Calculated properties

Crystal, Method, Remark, log₁₀ of the upper-bound high-pressure-limit rate coefficient in s⁻¹ at 200 °C, log₁₀ of the upper-bound high-pressure-limit rate coefficient in s⁻¹ at 300 °C, log₁₀ of the upper-bound high-pressure-limit rate coefficient in s⁻¹ at 400 °C
the gas-phase reaction TaCl2(OiPr)3 → TaCl(OiPr)3 + Cl, a collision-limit estimate on ωB97M-V//PBE0-D3(BJ), not checked against measurements, -30.5, -22.1, -16.3
gas-phase reaction SiMe3(NEt2) → SiMe2(NEt2) + Me, a collision-limit estimate on PBE0-D3(BJ), not checked against measurements, -21.5, -14.5, -9.6
the gas-phase reaction [ZnFCl]2 → 2 ZnFCl, a collision-limit estimate on CCSD(T)//PBE0-D3(BJ), not checked against measurements, 1.3, 4.2, 6.2
the gas-phase reaction SOCl2 → SCl2 + O, a collision-limit estimate on ωB97M(2)//PBE0-D3(BJ), not checked against measurements, -29.7, -21.6, -15.9
gas-phase reaction NbO(NEt2)3 → NbO(NEt2)2 + NEt2, a collision-limit estimate on ωB97M(2)//PBE0-D3(BJ), not checked against measurements, -18.8, -11.9, -7.1
gas-phase reaction TaH5 → TaH4 + H, a collision-limit estimate on r2SCAN-D4//PBE0-D3(BJ), not checked against measurements, -13.1, -8.0, -4.4
gas-phase reaction TiCl2(NMe2)2 → TiCl2(NMe2) + NMe2, a collision-limit estimate on r2SCAN-D4//PBE0-D3(BJ), not checked against measurements, -14.9, -8.9, -4.8
the gas-phase reaction Cr(CO)3 → Cr(CO)2 + CO, a collision-limit estimate on PBE0-D3(BJ), not checked against measurements; a ground state's spin is unsure, 3.1, 5.4, 7.1
gas-phase reaction HfCl3(NHMe) → HfCl3 + NHMe, a collision-limit estimate on ωB97M(2)//PBE0-D3(BJ), not checked against measurements, -28.4, -20.2, -14.5
the gas-phase reaction PbCl4 → PbCl3 + Cl, a collision-limit estimate on PBE0-D3(BJ), not checked against measurements, -9.1, -4.4, -1.1
gas-phase reaction RuCpCl(CO)2 → RuCl(CO)2 + Cp, a collision-limit estimate on PBE0-D3(BJ), not checked against measurements, -15.0, -8.7, -4.3
gas-phase reaction SbMe2(OiPr) → SbMe2 + OiPr, a collision-limit estimate on ωB97M-V//PBE0-D3(BJ), not checked against measurements, -13.4, -7.7, -3.7